Task: estimate the B3LYP result for ordered In0.8Al0.2As0.4Sb0.6 (space group #8).
Answer: volume 32.5 Å³ per atom

Task: estimate the HSE06 hybrid DFT result for TaCoRh (space group C2/m).
Answer: density of states within about 0.4 eV of the Fermi level 0.419 states/eV per atom

Task: estimate the DFT (PBEsol) result for Ni2ScSi (space group #194).
Answer: formation energy -0.80 eV per atom

Task: estimate the r2SCAN meta-GGA result for SrCu3O4 (space group Cmmm) (remark: without LO-TO splitting).
Answer: highest zone-center phonon 603 cm⁻¹